When Al6N2PAs3 (space group P3m1, trigonal) is calculated with PBEsol, the single-crystal elastic constant C44 is 35.06 GPa, the Voigt-Reuss-Hill Poisson ratio ν_VRH is 0.335, the empirical-model Hv is 5.068 GPa, the polycrystalline longitudinal sound velocity is 6.273 km s⁻¹, the isotropic aggregate V_S is 3.124 km s⁻¹ and the Debye temperature Θ_D from the average sound velocity is 398.7 K.
We ran PET-OMAD-S (machine-learned potential) on WTaNb2C2 (space group P3m1) and found that its single-crystal elastic constant C44 is 56.16 GPa, its Voigt-Reuss-Hill Poisson ratio ν_VRH is 0.332, its polycrystalline longitudinal sound velocity is 5.345 km s⁻¹, its isotropic aggregate V_S is 2.680 km s⁻¹ and its Debye temperature Θ_D from the average sound velocity is 377.2 K.
When Ca2In2Se5 (space group P-3m1) is calculated with PET-MAD-S 1.6+D3(BJ) (machine-learned potential), the single-crystal elastic constant C44 is 10.11 GPa and the Voigt-Reuss-Hill Poisson ratio ν_VRH is 0.320.
When ordered GaP0.2As0.8 (space group I-4m2, tetragonal) is calculated with PET-OMAD-S+D3(BJ) (machine-learned potential), the single-crystal elastic constant C44 is 51.59 GPa, the Voigt-Reuss-Hill Poisson ratio ν_VRH is 0.274, the empirical-model Hv is 5.867 GPa, the polycrystalline longitudinal sound velocity is 4.875 km s⁻¹, the isotropic aggregate V_S is 2.720 km s⁻¹ and the Debye temperature Θ_D from the average sound velocity is 324.4 K.